First-principles data

Crystal; Symmetry; System; Method; Remark; Result
MoF* dissociation to Mo* and F* on Mo(110) at a preadsorbed C coverage of 8.9 nm⁻²; -; 1.12 nm² cell; rev-vdW-DF2; "this method missed its lab check on clean surfaces' barriers; the surface itself rearranges; the layer rearranges into a lower form than its reference; the layer has a lower arrangement that the search missed; the barrier may be too high, as the path starts above the reactants' lowest state; the layer rearranges into a higher form than its reference, and a lower one may exist; may include a further rebuilding of the surface; the barrier may be too low, as DFT didn't follow the whole path"; E_a,rev (from separately adsorbed products) 1.23 eV
decomposition of surface-bound cyclo[CH(SiI2)CHCHCHCH] to surface cyclopentadienyl and surface SiI2 on NiSi(111) terminated by both Ni and Si; -; -; r²SCAN+rVV10//rev-vdW-DF2; the same calculation in rev-vdW-DF2 missed its lab check; forward barrier E_a,fwd, referenced to the adsorbed reactant 0.61 eV
Al6Re; Cmcm; Al antisite on the Re site; RPBE + dilute-defect thermodynamics with r²SCAN vibrations; not checked against measurements; "log10 c_eq (per lattice site) at 400 °C, stoichiometric composition -9.7; log10 of the equilibrium defect site fraction (per lattice site) at 400 °C, 0.2 at.% Al excess -2.8; log10 of the equilibrium defect site fraction (per lattice site) at 400 °C, 0.2 at.% Re excess -19.2"
wurtzite GaN co-doped with Sr (12.5% of cation sites) and Zr (12.5% of cation sites); -; stress-free, one quasi-random Ga36Sr6Zr6N48 cell; DFT-r2SCAN; the same calculation in r2SCAN+rVV10 missed its lab check; "ε_xx^∞ (x ⊥ c) 6.01; ion-clamped dielectric constant parallel to c 6.13"
CH3Cl(a) → CH3(a) + Cl(a) on the Si-terminated (111) face of TiSi2, Strukturbericht C54; -; -; rev-vdW-DF2; -; "r(C···Cl) of the scissile bond in the transition structure 2.50 Å; TS imaginary mode frequency with a frozen slab (absolute value) 307 1/cm; q_ads(TS), net Bader charge -0.50 e; ZPVE correction to the forward barrier height -0.10 eV"
InGaZnO4 (amorphous); -; "O atom (neighbours Ga at 1.83 Å (which has 4 O), Zn at 2.04 Å (4 O), Zn at 2.11 Å (4 O), In at 2.33 Å (6 O); 2.58 Å from the defect) at interstitial H (charge 0; as H on metal; nearest metals Zn at 1.7 Å, Zn at 2.7 Å, Zn at 2.8 Å, Ga at 2.9 Å and Zn at 3.0 Å)"; DFT-r2SCAN; "a learned potential made the glass; this form is never the stable one in HSE06"; "isotropic hyperfine interaction constant of the ¹⁷O nucleus -23.8 MHz; ¹⁷O hyperfine tensor eigenvalue closest to zero -12.5 MHz; principal ¹⁷O HFCC (middle in magnitude) -12.7 MHz; ¹⁷O hyperfine tensor eigenvalue of greatest magnitude -46.1 MHz"
reaction RuHCl(CO)3* + H* → RuCl(CO)3* + H2* on the Ru(0001) surface; -; -; harmonic transition-state theory on optB88-vdW//rev-vdW-DF2; "the same calculation in rev-vdW-DF2 missed its lab check on barriers; a ligand is bound by another atom than usual; only an estimate, as no saddle converged"; "log10 of the forward rate constant in site⁻¹ s⁻¹ at 200 °C and unit coverages 5.9; log10 of the forward rate constant in site⁻¹ s⁻¹ at 300 °C and unit coverages 7.6; log10 of the forward rate constant in site⁻¹ s⁻¹ at 400 °C and unit coverages 8.8"
gaseous InH3; -; -; RPBE//r²SCAN+rVV10; only r2SCAN+rVV10 has a lab check's verdict; association energy of two monomers per dimer, negative if bound -0.81 eV
amorphous HfO2 with 6.7 OH per nm²; -; reaction O-H* + AlMe2(OiPr) → O-AlMe2* + iPrOH (AlMe2(OiPr) = isopropoxodimethylaluminium), 1.19 nm² cell, gas at 10 Pa; transition-state theory on HSE06-D3(BJ)//r²SCAN+rVV10; "r2SCAN+rVV10 missed its lab check on sticking probabilities; includes a rearrangement of the surface; one patch of a glass that a learned potential made"; "Arrhenius activation energy at 250 °C, relative to the adsorbed state 0.36 eV; base-10 logarithm of the unimolecular rate constant from the adsorbed state in s⁻¹ at 250 °C 9.4"
wurtzite Ga0.75Sc0.25N with Al on 50% of the cation sites; -; stress-free, one quasi-random Al24Sc12Ga12N48 cell; r²SCAN+rVV10; not checked against measurements; stiffened longitudinal acoustic velocity along c 8.52 km s⁻¹
quartz (silica); P3221; N at an interstitial site, net spin 1 μB at charge 0 and 0 μB at charge -1; DD-r²SCAN; such barriers missed their lab check, and real ones can be far lower; "height of the crossing point above the initial-state minimum in the configuration coordinate diagram, electron capture at q = 0 1.04 eV; Marcus barrier for electron capture in charge state 0 0.19 eV; non-radiative hole-capture barrier by Marcus theory, starting from charge state -1 1.98 eV"
[TaOF4(OH)]2- in aqueous media; -; octahedral, singlet; B3LYP-D4/C-PCM with no outer waters; -; maximum harmonic vibrational wavenumber 3808 1/cm
3C-silicon carbide; F-43m; Ni atom occupying a Si lattice site, net spin 1 μB at charge +1 and 2 μB at charge 0; DFT-HSE06; -; "generalised configuration coordinate offset ΔQ between the +1 and 0 charge states 0.78 amu^½ Å; largest shift in atomic position between the relaxed +1 and 0 charge states 0.06 Å"
bare (110) face of RuAl; -; "O atom (in CO; bonded to C) of reacted Co(CO)3(NO) (split into C2CoNO3 (on Al and Ru) and CO (on Ru)), coverage 1.00 per nm²"; PBEsol ΔSCF on r²SCAN+rVV10 geometries; "its lab check passed, but had no case like this; other products may be lower"; O 1s core-electron binding energy (CEBE) from E_F on a scale anchored to one measured line 531.78 eV
wurtzite ZnO with Mg on 8.33% of the cation sites; -; stress-free, one quasi-random Zn44Mg4O48 cell, uniform polarization reversal through the layered hexagonal structure; DFT-r2SCAN; "the same calculation in r2SCAN+rVV10 missed its lab check; real films switch at far lower fields"; "E_c,int from the path's maximum slope, forward direction 17.6 MV/cm; intrinsic coercive field from the maximum slope of the switching path, backward 17.5 MV/cm"
YPd; Cmcm; (110) top surface, current along [001], single crystal with fully diffuse surfaces; r²SCAN + a Boltzmann size-effect model; "not checked against measurements; its bulk resistivity comes from a calculation that missed its lab check"; "ρ_film (5 nm, 295 K) 16.5 uOhm cm; ρ_film (10 nm, 295 K) 13.5 uOhm cm; ρ_film (20 nm, 295 K) 12.1 uOhm cm"